[r2SCAN] Cu2 Pt2 Ti1 [C2/m, #12]: cell volume per atom = 13.8 Å3/atom
[r²SCAN with spin–orbit coupling] F6 Gd1 Li1 Rb2 [Fm-3m, #225]: Gd orbital moment for magnetization along the a axis = 0.012 Bohr magnetons
[r2SCAN] Ti3MoC4 [R-3m]: spectral reflectance R(λ) at 450 nm = 47 %, spectral reflectance R(λ) at 550 nm = 43 %, spectral reflectance R(λ) at 633 nm = 43 %, spectral reflectance R(λ) at 650 nm = 43 %
[r²SCAN shifted to the HSE06 gap] Ba1 F22 Nb2 Xe5 [Fmmm, #69]: refractive index n (λ → ∞) = 1.60, high-frequency dielectric constant = 2.57, refractive index at a wavelength of 589 nm = 1.62, long-wavelength birefringence = 0.199, double refraction for 589 nm light = 0.215, Abbe value = 39
[r²SCAN+rVV10] ordered W0.75Mo0.25Se0.5S1.5 [P-6m2, #187]: calculated V(∂E_g^dir/∂V) = -2.01 eV, bulk modulus = 40.7 GPa
[r2SCAN] Ca2 O6 Ru1 Y1 [Pc, #7]: B/G = 2.19, speed of longitudinal sound waves = 6.94 km/s, transverse sound velocity = 3.70 km/s, v_m = 4.13 km/s, Debye temperature (Θ_D) = 529 K, κ_ph,min = 1.5 W m-1 K-1
[r2SCAN] P2 Rh1 Se3 Y6 [C2/m, #12]: perceptual lightness L* = 63, CIE 1976 a* coordinate = -5, yellowness (b*) = 1, CIELAB chroma C* = 6
[r2SCAN] Cs2 Np1 O6 [Immm, #71]: net spin moment = 0.00 μ_B/atom